amorphous SiO2 with 4.1 OH per nm², C atom (in C6H16N, which has no bond to the surface; bonded to 2 H, N and C; one of 3 alike) of reacted NEt3 (turned into C6H16N (with H from the slab, with no bond to the surface)), coverage 0.69 per nm² | r2SCAN on r2SCAN+rVV10 geometries (remark: one small patch, and a learned potential made the glass; the surface is metastable, as it has a lower form; other products may be lower) | ground-state Bader charge of C: 0.27 e | q_Bader(C) with the core hole (hole charge included): -0.80 e | adsorbate Bader electron gain in the core-hole state (overstates charge transfer): 0.07 | peak-to-peak variation of the initial-state carbon 1s shift among like atoms: 0.26 eV
monoclinic HfO2(-111) hydroxylated to 2.3 bridged and 2.3 terminal OH groups/nm², C atom (in C8H13HfO; bonded to 3 C and Hf) of the adsorbed product of the step O-H* + Hf(MeCp)2Me(OMe) → O-Hf(MeCp)Me(OMe)* + MeCpH, surface coverage 0.76 nm⁻² | r2SCAN on r2SCAN+rVV10 geometries (remark: the product may have lower forms) | ground-state Bader charge of C: -0.12 e | q_Bader(C) with the core hole (hole charge included): -1.23 e | adsorbate Bader electron gain in the core-hole state (overstates charge transfer): 0.17